Calculated properties

Task: estimate the r2SCAN on HSE06 geometries result for Ni on Zr's site in monoclinic ZrO2 (P21/c) (charge -2, spin 1, about C1 symmetry, nucleus: Zr with 7 O at 1.97 to 2.33 Å, 3.8 Å from the atom with the most spin).
Answer: net spin within the atom's Voronoi cell 0.006 electrons

Q: What does rev-vdW-DF2 give for subsurface O_i beneath Si/Ti-terminated Ti5Si3(0001) (weakest-bound of 5 O_ads per cell (10.4 nm⁻²) taken to its lowest-energy site with depth between 2.15 and 4.3 Å, the rest remaining O_ads)?
A: The maximum displacement d_max of any host atom in response to all O in the supercell is 0.27 Å and the energy cost of the host-lattice distortion caused by all O atoms in the cell together is 0.69 eV.

Q: What does r2SCAN on HSE06 geometries give for Zr_Al in wurtzite AlN (P63mc) (charge -1, spin 1, about C3v symmetry, nucleus: Al with 4 N at 1.83 to 1.90 Å, 3.2 Å from the atom with the most spin, mean of 6 alike)?
A: The ²⁷Al quadrupolar coupling constant is -3.79 MHz and the net spin within the atom's Voronoi cell is 0.015 electrons.

Q: What does optB88-vdW//rev-vdW-DF2 give for the reaction Ti(N(CH3)2)3(Cp)* → Ti(cyclo[CCHCHCHCH])(N(CH3)2)3* + H* on Si-terminated C54-TiSi2(111) precovered with 8.8 Si per nm² (cell cross-section 1.82 nm^2) (remark: the same calculation in rev-vdW-DF2 missed its lab check on clean surfaces' barriers; the search may have missed a lower arrangement of the layer; the barrier may be too low, as DFT didn't follow the whole path)?
A: The forward activation barrier from the adsorbed reactant is 1.18 eV and the ETS − E(gas-phase reactant) is -0.41 eV.

Q: What does r2SCAN give for solute Cl at the Σ11 (113) [1-10] symmetric tilt boundary of a bcc W bicrystal (solute coverage of 1.0 nm⁻²) (remark: this method missed its lab check)?
A: The solute segregation energy from its most stable site in bulk W to the most favourable segregation site (negative for exothermic segregation) is -3.28 eV.

Q: What does HSE06 give for P on Si's site next to a vacancy of Si in 4H-SiC (P63mc) (in its lowest form at each charge) (remark: not checked against measurements)?
A: The formation energy change ΔE_form at the VBM for defect charge -1 and a -1.5% hydrostatic change in cell volume is 3 meV, the formation energy change ΔE_form at the VBM for defect charge -1 and a +1.5% hydrostatic change in cell volume is -18 meV, the E_form(ε_biax = -2%) − E_form(ε_biax = 0), (001) plane, q = -1, EF = EV is -155 meV, the E_form(ε_biax = +2%) − E_form(ε_biax = 0), (001) plane, q = -1, EF = EV is -201 meV, the change in defect formation energy at -1% strain under uniaxial stress along [100] for charge state -1, most favorable orientation, Fermi level at the VBM is -85 meV and the change in defect formation energy at +1% strain under uniaxial stress along [100] for charge state -1, most favorable orientation, Fermi level at the VBM is -57 meV.

Task: estimate the rev-vdW-DF2 result for the band of the symmetric Ge-H stretch of GeH3 bonded to Si (2 modes per cell) at the reacting site after the step Ge2H6(g) → GeH3* + GeH3* (at the two atoms of one dimer (bare Si and bare Si)) on otherwise hydrogen-passivated Si0.5Ge0.5(001)-2×1 surface (supercell cross-section 2.5 nm²) (remark: the product may have lower forms).
Answer: intensity-weighted band center in the harmonic approximation 2037 1/cm

Task: estimate the r2SCAN result for a nearest-neighbor Y_Zr–W_Hf pair in hafnium zirconium oxide (HfZrO4) (Pc) (polar o-phase, (001) planes stacked Hf/Zr/Hf/Zr, q = +1).
Answer: q_Bader(O) for one atom 0.9 Å from the defect center -1.20 e, Bader charge on a single O atom at 2.1 Å from the defect centre, the lower of 2 distinct values there -1.32 e, Bader charge of one O atom 2.1 Å from the defect center (higher value of the 2 types at that distance) -1.14 e, q_Bader(O) for one atom 2.6 Å from the defect center -1.25 e, q_Bader(O) for one atom 2.7 Å from the defect center -1.25 e and q_Bader(O) for one atom 2.8 Å from the defect center -1.34 e

Task: estimate the DD-RSH-CAM result for Au on Al's site in ScAl7N8 (Cm) (an ordered alloy, on the 2a site with 4 N neighbours at a mean 1.91 Å).
Answer: emission FWHM at 300 K for electron capture in charge state -1 0.53 eV

Task: estimate the HSE06 result for W_i in monoclinic HfO2 (P21/c) (μ_tot(q = -1) = 1 μB, μ_tot(q = -2) = 0 μB) (remark: the carrier changes its orbital on the way; such barriers missed their lab check, and real ones can be far lower).
Answer: classical barrier to electron trapping by the defect in charge state -1, from configuration-coordinate curves 0.05 eV and Marcus electron-capture barrier, q = -1 0.02 eV

Q: What does binary-encounter-Bethe (BEB) theory on G0W0 levels//ωB97X-D3(BJ) give for gaseous SiMe2F2 (name: difluorodimethylsilane) (remark: this method missed its lab check)?
A: The maximum total electron ionization cross section σ_max is 10.6 Å².

Task: estimate the HSE06-D3(BJ)//r2SCAN+rVV10 result for the reaction GaCl(g) + H* → GaHCl* (insertion in a surface bond) at a surface In atom on H-covered InN(0001) (H on three top atoms in four, 1.30 nm² cell) (remark: not checked against measurements).
Answer: binding energy before reaction (negative if bound) -1.93 eV and reaction energy relative to the separated reactants -2.06 eV

Q: What does rev-vdW-DF2//r2SCAN+rVV10 give for O2 adsorbed on hydroxylated tetragonal SrTiO3(001), SrO-terminated, with 3.3 OH bridging two Sr and 3.3 lattice OH per nm² (0.83 intact molecules per nm²) (remark: not checked against measurements; the real surface's reconstruction is left out; the surface is metastable, as it has a lower form)?
A: The adsorption energy E_ads (negative = exothermic) is -0.16 eV.

Q: What does harmonic transition-state theory on optB88-vdW//rev-vdW-DF2 give for CH3O* → CH3* + O* on θ-CuAl2(101) (Al/Cu-terminated) (remark: the same calculation in rev-vdW-DF2 missed its lab check on barriers)?
A: The 200 °C forward rate constant, log10(k/s⁻¹) is -0.1, the 300 °C forward rate constant, log10(k/s⁻¹) is 2.3, the 400 °C forward rate constant, log10(k/s⁻¹) is 4.0 and the log10(k_rev/s⁻¹) at 300 °C, per site at unit coverages is -10.0.

Task: estimate the optB88-vdW//rev-vdW-DF2 result for AlH2(CH3)(ads) → AlH2(ads) + CH3(ads) on NiAl(100) with Al termination (remark: the same calculation in rev-vdW-DF2 missed its lab check; no saddle was found on the path).
Answer: maximum energy along the proposed reaction path, relative to the adsorbed reactant 0.64 eV and peak energy of the proposed reaction pathway with respect to the gaseous reactant -2.10 eV

Task: estimate the r2SCAN result for a nearest-neighbor F_O–F_O pair in cubic Sc2O3 (Ia-3) (defect charge of 0).
Answer: q_Bader(O) for one atom 4.0 Å from the defect center -1.38 e, q_Bader(O) for one atom 4.1 Å from the defect center -1.40 e, q_Bader(O) for one atom 4.5 Å from the defect center -1.38 e and q_Bader(Sc) for one atom 4.8 Å from the defect center 2.07 e